Computed values

According to r2SCAN, B replacing Si at the (110) twin boundary in NiSi with the MnP structure (solute concentration at the boundary of 1 atom/0.68 nm²) (remark: not checked against measurements) has a ΔE_seg for the lowest-energy segregation site, bulk NiSi substitutional reference (negative = attractive) of -0.39 eV.